Simulation summary

[PBEsol] anatase (O2Ti), at p = 2 GPa: dilatation ΔV/V = -1.092 %
[PBE] gamma-Nb4N3 [I4/mmm], +2.4% shear strain between [110] and [001]: mean density of states in a window of roughly ±0.2 eV centred on EF = 0.404 states/eV per atom, strain energy per atom = 2.090 meV/atom, σ_shear = 2.332 GPa
[PBE] hexagonal GeSiTi4 [P-6m2]: formation energy from the elements = -0.6 eV per atom
[PBEsol] Sc2InGaO6 [R3], +2.4% uniaxial strain along [11-20] (remark: doubtful): hole eff. mass (directional harmonic avg.) = 1.411 m₀
[r2SCAN0] orthorhombic Sb2Te3 [Pnma], under biaxial strain of +3% in the (100) plane: computed smallest direct gap = 1.624 eV
[PBEsol] orthorhombic potassium magnesium oxide (K2MgO2) [Immm], fixed K2PdO2 cell: avg. NN distance rNN = 2.234 Å, avg. NN distance at the Mg site (4 neighbors) = 2.053 Å
[PET-OMAD-S (machine-learned potential)] monoclinic AgCu2Sn intermetallic [Pm], ε_[001] = +3.6%, uniaxial: strain energy per atom = 3.321 meV/atom, longitudinal stress in uniaxial tension (+) or compression (−) = 1.860 GPa
[PBEsol] orthorhombic Al3As2Sb [Imm2], under biaxial strain of +2% in the (001) plane: mean atomic volume = 25 Å3/atom
[PBEsol] trigonal magnesium cadmium zinc oxide (Mg2Cd3Zn3O8) [P3m1], ε_[0001] = +2.4%, uniaxial: average transverse strain = -0.911 %
[PET-MAD-S 1.6 (machine-learned potential)] monoclinic Pb2SSe [P2/m], under biaxial strain of +2% in the (010) plane (remark: without LO-TO splitting): highest Γ-point phonon frequency = 200 cm⁻¹
[PBEsol] cubic LaAlO3 [Pm-3m]: formation energy from the elements = -3.4 eV per atom [measured: La2Al2O6 (R-3c): formation enthalpy = -3588 kJ/mol, or -3.7185 eV/atom (298 K)]
[PBEsol] monoclinic GeSe2Sn [Pm]: mean atomic volume = 25 Å3/atom